{"compound": "Hf3NbO8", "space_group": "Cmmm", "system": "+4.5% uniaxial strain along [010]", "method": "r2SCAN meta-GGA", "longest distance from Nb to its first shell of neighbours [Å]": 2.195, "mean transverse strain [%]": -0.820}
{"compound": "monoclinic NbSn2S6", "space_group": "C2/m", "system": "uniaxially strained by +1.5% along [001]", "method": "r²SCAN+D3(BJ)", "longest distance from Nb to its first shell of neighbours [Å]": 2.500, "mean transverse strain [%]": -0.358}
{"compound": "monoclinic Nb2BiS6", "space_group": "C2/m", "system": "(001)-plane biaxial strain: -1%", "method": "r2SCAN meta-GGA", "longest distance from Nb to its first shell of neighbours [Å]": 2.523, "strain normal to the (001) plane [%]": 0.895}
{"compound": "orthorhombic Ta3Nb2C5", "space_group": "Immm", "system": "(010)-plane biaxial strain: +1.5%", "method": "r2SCAN meta-GGA", "longest distance from Nb to its first shell of neighbours [Å]": 2.287, "strain normal to the (010) plane [%]": -0.469}
{"compound": "orthorhombic Ti3Nb3Ge4", "space_group": "Amm2", "system": "(001)-plane biaxial strain: +1%", "method": "r2SCAN meta-GGA", "longest distance from Nb to its first shell of neighbours [Å]": 2.748, "strain normal to the (001) plane [%]": -0.706}
{"compound": "orthorhombic TaNb11", "space_group": "Immm", "system": "(010)-plane biaxial strain: +1%", "method": "r2SCAN meta-GGA", "longest distance from Nb to its first shell of neighbours [Å]": 2.886, "strain normal to the (010) plane [%]": -1.481}
{"compound": "orthorhombic Nb3W2Mo3", "space_group": "Immm", "system": "(001)-plane biaxial strain: -1%", "method": "r2SCAN meta-GGA", "longest distance from Nb to its first shell of neighbours [Å]": 3.204, "strain normal to the (001) plane [%]": 0.892}
{"compound": "Nb2Co7", "space_group": "C2/m", "system": "at 5 GPa", "method": "DFT (PBEsol)", "longest distance from Nb to its first shell of neighbours [Å]": 3.223, "change in volume [%]": -1.980}